According to LDA, a 5-layer stack of BN in Ab Bc Ca Ab Ca stacking (sites lettered from the bottom, anions in capitals) (remark: not checked against measurements) has a spacing between the facing atomic planes of layers 1 and 2 (from the bottom) of 3.228 Å, a spacing between the facing atomic planes of layers 2 and 3 (from the bottom) of 3.233 Å, a spacing between the facing atomic planes of layers 3 and 4 (from the bottom) of 3.232 Å and a spacing between the facing atomic planes of layers 4 and 5 (from the bottom) of 3.227 Å.

At the r2SCAN level, a Ga atom (bonded to 4 O; 3.14 Å from the defect) at interstitial H (charge -1; as H on metal; nearest metals Ga at 1.6 Å, Zn at 1.7 Å, Ga at 3.1 Å, Ga at 3.1 Å and Ga at 3.1 Å) in InGaZnO$_{4}$ in a low-density amorphous state at 5.53 g/cm³ (remark: not checked against measurements; a learned potential made the glass; usually not the lowest form at this charge; without the cell's charged background, about 0.2 eV higher per unit of positive charge; with the core hole its sign may differ) shows an initial-state Ga 1s binding-energy shift (relative to its element's mean in the defect-free film) of 0.07 eV and an initial-state Ga 1s binding-energy shift (relative to the same atom without the defect) of -0.04 eV.

At the ωB97M-V without VV10//ωB97X-D3(BJ) level, gaseous Si(NiPr2) (name: (diisopropylamido)silicon) shows a dipole moment of 2.35 D.

At the PBEsol ΔSCF on r2SCAN+rVV10 geometries level, an N atom (in a molecule with no bond to the surface; bonded to 2 C and Si; accepting an H bond from O; one of 2 alike) of intact adsorbed SiH(NMe2)3 on amorphous SiO2 with 4.1 OH per nm² (coverage 0.69 per nm²) (remark: its lab check passed, but had no case like this; one small patch, and a learned potential made the glass; the surface is metastable, as it has a lower form) shows a core-level N 1s binding energy (from the vacuum level of the adsorbate-free surface, calibrated to one measured line) of 404.47 eV.

At the r2SCAN level, an In atom (neighbours O at 2.04, 2.10, 2.17 and 2.33 Å; H at 1.80 and 2.35 Å; nearest metal Zn at 2.98 Å; 1.8 Å from the defect) at an O vacancy holding two H (charge 0; as two H on metals; the missing O was bonded to 3 In; nearest metals In at 2.0 Å, In at 2.3 Å, In at 2.8 Å, Zn at 3.5 Å and Zn at 3.6 Å) in amorphous indium zinc oxide with an atomic In:Zn ratio of 1:5 (remark: not checked against measurements; a learned potential made the glass; with the core hole its sign may differ) shows an initial-state In 1s binding-energy shift (relative to its element's mean in the defect-free film) of 0.18 eV and an initial-state In 1s binding-energy shift (relative to the same atom without the defect) of 0.13 eV.

According to PBE0-D3(BJ), the gas-phase reaction TiCl(NH2)3 → Ti(NH2)3 + Cl has a bond dissociation enthalpy at 298 K of 436.5 kJ/mol and a reaction entropy at 298 K and 1 bar of 144 J/(mol K).

At the PBEsol level, Pd_4/θ-TaN(0001)-Ta (clean surface, Ta-terminated) (lowest form found, unreacted with the surface) (remark: the same calculation in r2SCAN+rVV10 missed its lab check; a larger cell may hold a lower, longer shape) shows a binding energy per atom against isolated adatoms (positive if bound) of 0.04 eV, an energy to detach one atom as an isolated adatom of 0.07 eV, an energy per atom relative to the bulk metal of -1.02 eV, a binding energy per atom against free atoms (positive if bound) of 5.46 eV and an energy to split into adsorbed clusters of 2 and 2 atoms of 0.17 eV.

According to r2SCAN+rVV10, a free-standing (100) film of 4 cation layers cut from tetragonal (P42/nmc) HfO2 (indexed on a 3.6 × 3.6 × 5.2 Å cell, bare) (remark: not checked against measurements; the film left that phase as it relaxed, and what it became depends on the search) has an excess energy per surface area (mean of both faces, relative to the crystal) of 1.528 J/m², an energy relative to the bulk monoclinic (P21/c) phase of 1004.5 meV per cation and a magnitude of the difference between its faces' vacuum levels of 0.00 eV.

At the HSE06-D3(BJ)//r2SCAN+rVV10 level, the reaction GeH4(g) + Cl* → GeH3* + HCl(g) (exchange with a surface group; the two bonds swap partners) at a surface Si atom on Cl-covered Si(001)-2×1 (2.36 nm² cell) (remark: not checked against measurements) shows an activation barrier (from the adsorbed state) of 1.80 eV, a transition-state energy (relative to the separated reactants) of 1.62 eV and a reverse barrier (from the adsorbed products) of 1.16 eV.

According to r2SCAN, diffusion of interstitial C in hafnon (hafnium orthosilicate) (path: the lowest for long-range travel along one line, charge -2) (remark: not checked against measurements) has a migration barrier of 1.28 eV.

At the HISS level, V_O with NH added, near the amorphous Al$_{2}$O$_{3}$/amorphous In$_{3}$GaZn$_{2}$O$_{8}$ interface (0.4 Å into the amorphous In3GaZn2O8 from interface 1) (remark: one site in one model; a metastable level in HSE06; the glass itself may hold the carrier; the same calculation in HSE06 missed its lab check) shows a transition level above valence band of amorphous In3GaZn2O8 (+2/+1) of 2.46 eV.

According to HSE06-D3//r2SCAN+rVV10, CF2 adsorbed on bare anatase TiO2(101) (coverage 0.86 per nm², reacted: split into CF (on O and Ti) and F (on Ti), 1 C-F bond opened) (remark: not checked against measurements; other products may be lower) has a reactive adsorption energy from the gas (negative if exothermic) of -2.33 eV.

According to LDA, ferroelectric Pca21-phase Hf$_{0.5}$Zr$_{0.5}$O$_{2}$ with uncompensated V_O (1.56% of O sites) ((111) film at +2% biaxial strain, one quasi-random Hf16Zr16O63 cell) (remark: not checked against measurements) has a lattice constant a of 5.241 Å, a lattice constant b of 5.039 Å and a lattice constant c of 5.038 Å.

At the PBEsol ΔSCF on r2SCAN+rVV10 geometries level, a C atom (bonded to O and 2 C, and to Ir of the surface; C-O 1.40 Å, C-C 1.44 to 1.52 Å, C-surface Ir 2.12 Å) of intact adsorbed hexafluoroacetylacetone (enol) on bare Ir(111) (coverage 0.98 per nm²) (remark: its lab check passed, but had no case like this) shows a core-level C 1s binding energy (from the Fermi level, calibrated to one measured line) of 286.11 eV.

According to r2SCAN, amorphous indium zinc oxide (In:Zn = 1:1 in atomic ratio) with interstitial hydrogen (162-atom sample no. 1) (remark: a learned potential made the glass; not checked against measurements; the RPA puts such levels lower in energy) has a transition level below conduction band (+1/-1, between each charge's most stable site, counting only the hydride at -1) of -1.16 eV.

At the r2SCAN level, AlN (wurtzite), Ga content 4.17% and Lu content 4.17% of cation sites (stress-free, one quasi-random Al44Ga2Lu2N48 cell) (remark: the same calculation in HSE06 missed its lab check) shows a theoretical band gap (counting any defect levels) of 4.57 eV.

According to r2SCAN with HSE06 band edges, a Fe-for-Ga substitution in beta-gallia (on the 4i site with 6 O neighbours at a mean 2.00 Å) (remark: less sure for a partly filled d or f shell; the carriers may be the host's own; a charge may not be stable; the host's gap may be too narrow; this method missed its lab check) has a transition level above valence band (+2/+1) of 0.82 eV and a transition level below conduction band (+2/+1) of 3.38 eV.

According to rev-vdW-DF2 with HSE06 band edges, a Fe-for-In substitution in indium(III) antimonide (with the pure elements as reservoirs) (remark: an unsure finite-size correction; not checked against measurements) has a formation energy with Fermi level in mid gap of 1.63 eV and a most stable charge with Fermi level in mid gap of 0.00 e.

According to ωB97X-D3(BJ), gaseous MoCpH(CO)3⁺ (doublet, cation of: tricarbonyl(cyclopentadienyl)hydridomolybdenum) has a Hirshfeld spin population on the cyclopentadienyl ligand of 0.03, a Hirshfeld spin population on the lone H on the central Mo of 0.01, a lowest Hirshfeld spin population on one carbonyl ligand of 0.07 and a highest Hirshfeld spin population on one carbonyl ligand of 0.10.

According to r2SCAN, Cr in an interstitial position in rhombohedral barium titanium oxide (R3m, rhombohedral) (remark: a lower state may be missing) has a local moment on the Cr atom (charge +4, in its PAW sphere) of 1.69 μB, a local moment on the Cr atom (charge +3, in its PAW sphere) of 2.43 μB and a local moment on the Cr atom (charge +2, in its PAW sphere) of 3.10 μB.

According to PBEsol on rescaled r2SCAN geometries, one hydrogen atom captured by a single vacancy in gold (Fm-3m, cubic) (H next to 3 Au) has a binding energy of interstitial H to the vacancy (positive if they attract, without zero-point energy) of 0.36 eV and a binding energy of interstitial H to the vacancy (positive if they attract, with zero-point energy from r2SCAN) of 0.34 eV.

According to ωB97X-D3(BJ), gaseous Cu(nacnac)(CO)⁺ (doublet, cation of: carbonyl(N,N'-dimethyl-2,4-pentanediiminato)copper) has a Hirshfeld charge on the Cu atom of 0.42 e, a Hirshfeld charge on the N,N'-dimethyl-2,4-pentanediiminato ligand of 0.51 e, a Hirshfeld charge on the carbonyl ligand of 0.07 e, a Hirshfeld spin population on the Cu atom of 0.03, a Hirshfeld spin population on the N,N'-dimethyl-2,4-pentanediiminato ligand of 0.96 and a Hirshfeld spin population on the carbonyl ligand of 0.00.

According to rev-vdW-DF2, Cl in place of one Si atom in the top plane of the Si-terminated C54-TiSi2(111) surface (axes a < b < c, Cl relaxes off the site) (remark: the clean surface is partly reconstructed) has a height of Cl above the clean surface's top atoms of 0.46 Å, a displacement of Cl from the lattice site of 1.05 Å, a distance from Cl to the nearest Ti of 2.57 Å, a distance from Cl to the nearest Si of 3.00 Å, a Bader charge of Cl of -0.69 e and a largest displacement of a host atom of 0.22 Å.

At the ωB97M-V//ωB97X-D3(BJ) level, gaseous Sb(SH)2 (name: bis(sulfanyl)antimony) shows a Sb 5p share of the extra electron's orbital in the relaxed anion of 93 % and a root-mean-square radius of the extra electron's orbital in the relaxed anion of 1.9 Å.

According to ωB97M-V without VV10//ωB97X-D3(BJ), gaseous NHtBu (name: tert-butylaminyl radical) (remark: not checked against measurements) has a mean static electronic polarizability of 9.05 Å³.

According to HSE06 + Boltzmann transport with a constant mean free path, HfOsP (P-62m) (r2SCAN structure) (remark: the same calculation in r2SCAN missed its lab check; a component's sign depends on the scattering that is assumed; so anisotropic that a polycrystal's value can lie far from the mean) has an ordinary weak-field Hall coefficient at 295 K (negative if electron-like) (field along a) of 0.325 ×10⁻¹⁰ m³/C, an ordinary weak-field Hall coefficient at 295 K (negative if electron-like) (field along c) of 18.0 ×10⁻¹⁰ m³/C and an ordinary weak-field Hall coefficient at 295 K (negative if electron-like) (averaged over directions) of 6.23 ×10⁻¹⁰ m³/C.

At the ωB97M-V//ωB97X-D3(BJ) level, gaseous MoO2EtCl (name: chloro(ethyl)dioxomolybdenum) shows a change in the cation's energy on relaxing from the neutral's geometry of -0.69 eV and a change in the anion's energy on relaxing from the neutral's geometry of -0.63 eV.

At the RPBE level, diffusion of the Si self-interstitial along the coincidence interface of tetragonal MoSi2(110) with N-terminated wurtzite AlN(000-1) (matched at 4:9 surface cells, rotated by 0.1°, AlN strained by -2.8% and -3.1%) (remark: the same calculation in r2SCAN missed its lab check; an idealized interface) shows a segregation energy from the same defect in bulk MoSi2 (negative if bound) of -5.11 eV.

At the optB88-vdW//r2SCAN+rVV10 level, chlorotrimethylsilane adsorbed on amorphous Al2O3 with 7.2 OH per nm² (1.11 nm² cell) (remark: not checked against measurements; one patch of a glass that a learned potential made; the slab has a lower form) shows a molecular adsorption energy (negative if bound) of -0.85 eV.

At the ωB97X-D3(BJ) level, gaseous RuCpCl(CO)⁻ (doublet, anion of: carbonylchloro(cyclopentadienyl)ruthenium) shows a Hirshfeld spin population on the Cl atom of 0.07 and a Hirshfeld spin population on the carbonyl ligand of 0.04.

According to r2SCAN on HSE06 geometries, a Ni-for-Si substitution in 4H-silicon carbide (P6$_{3}$mc, hexagonal) (4H polytype, charge -1, spin 3/2, on the hexagonal site of Si, about C3v symmetry, nucleus: C with 3 Si at 1.85 Å and 1 Ni at 1.98 Å, 1.98 Å from the atom with the most spin, mean of 3 alike) (remark: in a test radical the isotropic part was over 25% off the all-electron value) has an isotropic ¹³C hyperfine coupling a of 18.4 MHz and an axial ¹³C hyperfine coupling b (A∥ = a + 2b) of 6.41 MHz.

At the r2SCAN+rVV10//rev-vdW-DF2 level, the elementary step WOF* + * → WF* + O* on W(110) (remark: the same calculation in rev-vdW-DF2 missed its lab check) shows an activation barrier from the adsorbed reactant of 0.78 eV.